Computed values

Within r²SCAN ΔSCF on r²SCAN+rVV10 geometries, a surface Pt atom (bonded to 9 Pt, and to Ti of the adsorbate; level with the adsorbate-free surface's top heavy atom; one of 2 alike) beside the adsorbed product of the step TiCl3* → TiCl2* + Cl* (earlier: TiCl4 dissociates at its bond to Cl) on bare (111)-oriented platinum surface (surface concentration Γ = 0.94 nm⁻²) (remark: its lab check passed, but had no case like this; the program warned about the relaxation's electronic state; the product may have lower forms) is found to have a Pt 4f7/2 BE (vs. E_F, one-point calibration to experiment) of 70.74 eV, a Pt 4f7/2 core-level shift with respect to the substrate line of -0.32 eV, a Pt 4f7/2 core-level shift excluding final-state screening, relative to the same line of the substrate of -0.46 eV and a Pt 4f7/2 core-level shift from the substrate line (final-state part only) of 0.14 eV.